Compound & Symmetry & System & Theory & Remark & Best power factor with electrons, as a mean over directions, by a model fitted to full matrix elements [μW/(cm K²)] \\
\hline
MoSe₂ & R3m & carriers: electrons & a model fitted to full electron-phonon transport (PBEsol, on bands fitted to HSE06's, with spin-orbit coupling) & not converged & 43 \\